Simulation summary

At the HISS level, Y substituting for Sr in tetragonal SrTiO3 (space group I4/mcm) (1 in 8) (remark: doubtful) shows a net spin moment of the cell of 0.500 μB and a largest spin moment on one atom of 0.054 μB.
At the r²SCAN level, a P atom occupying a Sn lattice site in Sr2SnO4 (strontium tin oxide) (space group P4_2/ncm, No. 138) (1 in 4) (remark: doubtful) shows a net spin moment of the cell of 0.375 μB and a largest spin moment on one atom of 0.076 μB.
According to vdW-DF-C09, a F atom occupying an O lattice site (next to 2 Ca and 4 Sr) in ordered Sr0.5Ca0.5O (space group P4/mmm, No. 123) (1 in 16) (remark: doubtful) has a net spin moment of the cell of 0.001 μB and a largest spin moment on one atom of 0.000 μB.
According to r2SCAN+rVV10, a neutral Os self-interstitial in BaOsCoO6 (barium osmium cobalt oxide) (space group P312, No. 149) (27-atom cell) has a net spin moment of the cell of 3 μB and a largest spin moment on one atom of 1.272 μB.
According to r2SCAN+D3(BJ)-ATM, a Nb atom occupying a Zr lattice site (site 1 of 2) in ordered Hf0.25Zr0.75O2 (space group C222, No. 21) (1 in 12) has a net spin moment of the cell of 1 μB and a largest spin moment on one atom of 0.539 μB.
At the r²SCAN level, a Cd atom occupying an In lattice site (next to 3 P and 1 Sb) in Al4In2P3Sb3 (space group P3m1, No. 156) (1 in 8) (remark: doubtful: the moment doesn't fit the electron count, so bands are partly filled on this k-mesh) shows a net spin moment of the cell of 0.556 μB and a largest spin moment on one atom of 0.074 μB.
According to LDA, P substituting for S (site 1 of 2) in Cd5S3Se2 (space group Cm) (1 in 9) (remark: doubtful) has a net spin moment of the cell of 0.174 μB and a largest spin moment on one atom of 0.053 μB.
At the PBEsol level, a neutral S monovacancy in CoO4S (space group Pnma, No. 62) (48-atom cell) (remark: not the ground state) shows a net spin moment of the cell of 24 μB and a largest spin moment on one atom of 2.624 μB.
At the r2SCAN+rVV10 level, a neutral Pb monovacancy (site 2 of 2) in LiInPb2O6 (lithium indium lead oxide) (space group R3, No. 146) (30-atom cell) shows a net spin moment of the cell of 4 μB and a largest spin moment on one atom of 0.837 μB.
According to N12, a K atom occupying a Ca lattice site in post-titanite CaGe2O5 (1 in 4) has a net spin moment of the cell of 1 μB and a largest spin moment on one atom of 0.439 μB.
At the r²SCAN level, a neutral Co monovacancy in AuCoO2 (gold cobalt oxide) (space group R-3m, No. 166) (28-atom cell) shows a net spin moment of the cell of 3 μB and a largest spin moment on one atom of 0.222 μB.
According to r²SCAN, O substituting for F in PrSF (space group P4/nmm) (25% O) has a net spin moment of the cell of 7.029 μB and a largest spin moment on one atom of 1.754 μB.
According to optB86b-vdW, a Re atom occupying a Ga lattice site (site 2 of 2) in CaGa4O7 (calcium gallium oxide) (space group C2/c, No. 15) (1 in 8) has a net spin moment of the cell of 2.001 μB and a largest spin moment on one atom of 1.544 μB.
At the SCAN+rVV10 level, a Fe atom occupying a Zn lattice site (next to 4 Se) in SSe2Zn3 (space group P31m, No. 157) (1 in 18) shows a net spin moment of the cell of 4.001 μB and a largest spin moment on one atom of 3.419 μB.
At the r²SCAN level, Mg substituting for Ni in LaNiO3 (space group Imma) (1 in 8) (remark: doubtful: two programs disagree under PBEsol) shows a net spin moment of the cell of 6 μB.
At the PBEsol+D3(BJ) level, a neutral Br monovacancy in ordered LiCl0.5Br0.5 (space group P-4m2, No. 115) (32-atom cell) shows a net spin moment of the cell of 1 μB and a largest spin moment on one atom of 0.211 μB.
According to TASK, a Cu atom occupying a Pb lattice site in Ga3Ge2O14Pb3Sb (space group P321, No. 150) (1 in 6) has a net spin moment of the cell of 0.993 μB and a largest spin moment on one atom of 0.666 μB.
At the PBEsol level, Ge substituting for N in La4NS3Cl3 (space group P63mc) (1 in 4) shows a net spin moment of the cell of 1 μB and a largest spin moment on one atom of 0.318 μB.
At the PBEsol level, a Sn atom occupying an Al lattice site in SrAl2Se4 (strontium aluminum selenide) (space group Cccm, No. 66) (1 in 16) shows a net spin moment of the cell of 1 μB and a largest spin moment on one atom of 0.167 μB.
According to r2SCAN+D3(BJ), an As atom occupying a Se lattice site (site 2 of 3) in ordered InSe0.5S0.5 (space group P3m1, No. 156) (1 in 9) has a net spin moment of the cell of 1 μB and a largest spin moment on one atom of 0.295 μB.
At the r²SCAN level, a Cr atom occupying a Se lattice site (site 2 of 2) in β-O2Se (1 in 8) shows a net spin moment of the cell of 2 μB and a largest spin moment on one atom of 1.546 μB.
According to r2SCAN+D3(BJ), a neutral K monovacancy in AtK (space group Fm-3m, No. 225) (32-atom cell) (remark: doubtful: the moment doesn't fit the electron count, so bands are partly filled on this k-mesh) has a net spin moment of the cell of 0.613 μB and a largest spin moment on one atom of 0.067 μB.
At the r²SCAN level, F substituting for O in CmO2 (space group Fm-3m) (1 in 16) shows a net spin moment of the cell of 49 μB and a largest spin moment on one atom of 5.996 μB.
According to r²SCAN, a neutral In monovacancy in ordered In0.5Al0.5O (space group R-3m, No. 166) (28-atom cell) (remark: doubtful: the moment doesn't fit the electron count, so bands are partly filled on this k-mesh) has a net spin moment of the cell of 0.525 μB and a largest spin moment on one atom of 0.028 μB.
At the r²SCAN level, a Fe atom occupying a Ti lattice site in tetragonal O4TiZn2 (1 in 4) shows a net spin moment of the cell of 2.001 μB and a largest spin moment on one atom of 1.864 μB.
At the r2SCAN+rVV10 level, a Sb atom occupying a Se lattice site (site 3 of 3) in ordered SiS0.5Se1.5 (space group Cm, No. 8) (1 in 18) shows a net spin moment of the cell of 1 μB and a largest spin moment on one atom of 0.333 μB.
According to r2SCAN+D3(BJ)-ATM, a neutral P monovacancy (site 2 of 4) in ordered In0.25Al0.75P (space group R3m, No. 160) (32-atom cell) (remark: doubtful: the moment doesn't fit the electron count, so bands are partly filled on this k-mesh) has a net spin moment of the cell of 0.778 μB and a largest spin moment on one atom of 0.071 μB.
According to r²SCAN, a Sr atom occupying a Na lattice site in cubic ClNaO3 (1 in 8) has a net spin moment of the cell of 1 μB and a largest spin moment on one atom of 0.076 μB.
According to MVS, a neutral Ni monovacancy in Na2NiO2 (sodium nickel oxide) (space group Cmc2_1, No. 36) (30-atom cell) has a net spin moment of the cell of 2.014 μB and a largest spin moment on one atom of 0.512 μB.
According to PBEsol, a Rh atom occupying a Mg lattice site (3-fold site) in low-pressure BMg3N3 (1 in 24) (remark: doubtful: the moment doesn't fit the electron count, so bands are partly filled on this k-mesh) has a net spin moment of the cell of 0.622 μB and a largest spin moment on one atom of 0.293 μB.
According to LAK, a neutral Ar interstitial defect in FeIO6Rb (space group P312, No. 149) (27-atom cell) has a net spin moment of the cell of 6 μB and a largest spin moment on one atom of 1.853 μB.
According to r²SCAN, a S atom occupying a Ga lattice site (3-fold site) in intermetallic FeGa3 (space group P4_2/mnm, No. 136) (1 in 24) (remark: doubtful) has a net spin moment of the cell of 1 μB and a largest spin moment on one atom of 0.856 μB.